DFT-PBEsol predicts that epsilon-tricobalt nitride has an average nearest-neighbour interatomic distance of 1.848 Å, a unit-cell parameter a of 4.464 Å, a lattice parameter c of 4.276 Å and a mean distance d_avg of the 2 nearest atoms from the Co site of 1.848 Å.

SevenNet-0 (machine-learned potential) predicts that CuNaS3Th (Cmcm, orthorhombic) has a minimum optical phonon frequency ω_min at the Γ point (imaginary modes negative) of 39.94 cm-1.